{"compound": "triclinic NbTi₈AlCa₁₀Si₁₀O₅₀", "space_group": "P1̄", "method": "r2SCAN", "ΔH_f [eV per atom]": -3.30}
{"compound": "(111) Ti₂LiO₄ spinel surface", "method": "r2SCAN", "surface energy per unit area [J/m^2]": 1.20}
{"compound": "CaSi2B2O8", "space_group": "P-1", "method": "HSE06", "theoretical band-gap energy [eV]": 8.03}
{"compound": "orthorhombic ZnPdSr", "space_group": "Pnma", "method": "r2SCAN", "ΔH_f [eV per atom]": -0.57}
{"compound": "monoclinic Pb₃GeO₅", "space_group": "P2₁", "method": "G0W0@r²SCAN (with r²SCAN's spin-orbit coupling added)", "theoretical direct QP gap (G₀W₀+SOC) [eV]": 3.66, "theoretical offset of the smallest direct gap above the band gap in G0W0 with SOC [eV]": 0.03}
{"compound": "rhombohedral Sc₂AsS", "space_group": "R3̄m", "method": "r²SCAN+rVV10", "crystal elongation from the Wulff construction": 1, "flatness of the Wulff construction": 1, "fractional area of the dominant set of symmetry-equivalent faces on the Wulff polyhedron [%]": 100, "average surface energy γ_avg of the Wulff particle [J/m^2]": 0.84, "nanoparticle formation energy (size 5 nm) [eV per atom]": -1.754, "sphericity Ψ of the equilibrium particle shape": 0.81}
{"compound": "Sc4InN3", "space_group": "P63/mmc", "method": "r2SCAN", "bulk modulus [GPa]": 143}
{"compound": "tetragonal V₂Sb", "space_group": "I4/mmm", "method": "r2SCAN", "volumetric mass density [g cm⁻³]": 6.79, "energy above the convex hull of competing phases [meV per atom]": 0, "cohesive energy (E_coh) [eV per atom]": 4.24, "density of states at the Fermi energy [per eV per atom]": 0.38}
{"compound": "orthorhombic Sn₄Ca₄Ba₃", "space_group": "Immm", "method": "r²SCAN+rVV10", "atomic volume [Å³/atom]": 36.1}
{"compound": "rhombohedral Nb₇RuLi₂₄O₃₂", "space_group": "R3m", "method": "PBE0", "remark": "the magnetic order is undecided", "highest magnetic moment on any atom [μ_B]": 1.53, "saturation magnetisation μ_0M_s [T]": 0.06}
{"compound": "half-Heusler SnAuSc", "system": "Hᵢ", "method": "the study of a defect (r²SCAN, against HSE06's band edges)", "energy of formation of the defect with the Fermi energy at the gap centre, in the growth limit that favours it [eV]": 1.73}
{"compound": "Al2BiSb", "space_group": "I-42d", "method": "G0W0@r²SCAN (with r²SCAN's spin-orbit coupling added)", "theoretical direct QP gap (G₀W₀+SOC) [eV]": 1.06, "theoretical offset of the smallest direct gap above the band gap in G0W0 with SOC [eV]": 0.00}